Calculated properties

With DFT-HSE06, we obtain for a Ge dangling bond with three Ge back-bonds in the near-interface region of Ge(001) covered by HfO$_{2}$ (0.7 Å into the Ge from interface 2, the lower (001) face of Ge against HfO2, total charge 0, reaction: Ge-H + H′2 → Ge-H′ + HH′) (remark: one path at one site in one model; an end point may not be fully relaxed; more than one step, with one saddle converged; not checked against measurements) an activation energy for the reverse reaction, E$_{a}$,r of 1.25 eV.
With CCSD(T)//ωB97X-D3(BJ), we obtain for gaseous SnF4(C2H4) (name: (ethylene)tetrafluorotin) (remark: not checked against measurements) an ionization energy without geometry relaxation of 12.07 eV, a first adiabatic ionization energy (cation fragmented but still loosely held together) of 10.38 eV, an E(neutral) − E(anion) with both at the neutral equilibrium geometry of 0.88 eV, an adiabatic electron affinity (anion is a weakly bound complex of fragments) of 2.14 eV and a negative-ion vertical detachment energy (ion made up of loosely held fragments) of 3.84 eV.
With r2SCAN on r2SCAN+rVV10 geometries, we obtain for a surface O atom (bonded to 2 Zn, and to B of the adsorbate; 0.1 Å below the adsorbate-free surface's top heavy atom) beside the adsorbed product of the step O-H* + O-BCl2* → (O)2BCl* + HCl (earlier: BCl3 binds at O-H and loses Cl as HCl) on a-InGaZnO$_{4}$ (6.9 OH/nm²) (θ = 0.86 nm⁻²) (remark: one small patch, and a learned potential made the glass; the surface is metastable, as it has a lower form; the product may have lower forms) an initial-state Bader charge of O (no core hole) of -1.46 e and a net Bader charge of the core-ionized oxygen atom, core-hole charge included of -0.87 e.
With DFT-HSE06, we obtain for Cl_O in amorphous In-Ga-Zn-O (In:Ga:Zn = 3:1:1) (first shell of the O site before the defect is introduced: Ga at 1.83 Å, In at 2.07 and 2.20 Å) (remark: a learned potential made the glass; not checked against measurements; one site in one model; includes a lasting rearrangement of the glass) a Fermi level, counted upwards from the conduction band minimum, at which the ion takes two electrons and parts into a neutral O vacancy and a distant ion (charge +1) of 0.88 eV.